Simulation summary

When Ag2Zn9Ga in P4/mmm is calculated with r2SCAN, the mean atomic volume is 14.9 Å3/atom.